First-principles data

| crystal | symmetry | case | functional | remark | distance from the Pd atom to its nearest neighbour, O (charge +2) [Å] | displacement of the Pd atom from the lattice site (charge +2) [Å] |
|---|---|---|---|---|---|---|
| Pb2ZrTiO6 | R3m | Pd on Ti's site | HSE | this charge state isn't settled | 1.96 | 0.18 |